Simulation summary

Crystal, Symmetry, System, Functional, Remark, Substitution energy E_sub [eV]
tetragonal Pd3Ge, I4/mcm, "substitutional Cu impurity at the Pd site (13-fold site), 1/24 substitution", PBEsol, -, 0.5
chalcopyrite magnesium silicon phosphide, -, "substitutional W impurity at the Si site, 1/10 substitution", LDA, doubtful: it includes the strain energy of another functional's geometry, 2.4
orthorhombic copper germanium selenide, -, "substitutional Bi impurity at the Se site (next to 3 Cu and 1 Ge), 1/15 substitution", PET-OMat-S (machine-learned potential), -, 1.5
orthorhombic AgIr3La2Sb4, C222, "substitutional As impurity at the Sb site (site 3 of 3), 1/12 substitution", PBEsol, -, -0.1
tetragonal Pt2IrTi, P4/mmm, "substitutional Ag impurity at the Pt site, 1/16 substitution", r2SCAN, -, 1.6
tetragonal Ni2PdSi3, P4mm, "substitutional Al impurity at the Si site (site 1 of 6), 1/24 substitution", PBEsol, -, -0.6
tetragonal HgCdSeTe, P-4m2, "substitutional S impurity at the Te site (next to 4 Hg), 1/8 substitution", SOGGA11, -, 0.3
stannite SnHgCu2Se4, I-42m, "substitutional Pt impurity at the Cu site, 1/8 substitution", PET-OMat-S (machine-learned potential), -, 1.0
monoclinic TiInTlF6, Cm, "substitutional Cl impurity at the F site (site 3 of 4), 1/24 substitution", r2SCAN, doubtful: the cell isn't fully relaxed, 2.2
monoclinic Hg2CdTe3, Pm, "substitutional Bi impurity at the Cd site (site 1 of 2), 1/4 substitution", optB88-vdW, doubtful: it includes the strain energy of another functional's geometry, 1.4
trigonal Cs2Sb2Al2O7, P-3m1, "substitutional Ba impurity at the Cs site, 1/6 substitution", LDA, doubtful: it includes the strain energy of another functional's geometry, -0.6
orthorhombic Hg4S2SeTe, Pmm2, "substitutional I impurity at the Se site, 1/4 substitution", PBEsol, -, 0.0
monoclinic lithium indium diphosphate, P2_1, "substitutional Mg impurity at the Li site, 1/6 substitution", MS1, doubtful: it includes the strain energy of another functional's geometry, 1.3
orthorhombic PdNaKSe2, Cmc2_1, "substitutional Fe impurity at the Pd site, 1/6 substitution", PBEsol, doubtful, 1.1
hexagonal AgScGe, P-6m2, "substitutional Al impurity at the Ge site, 1/12 substitution", HSE06, -, 0.1
Zr2Ta4C5Si, Pm, "Mn substituting for Ta (6-fold site), 1 in 8", LDA, doubtful: it includes the strain energy of another functional's geometry, 3.6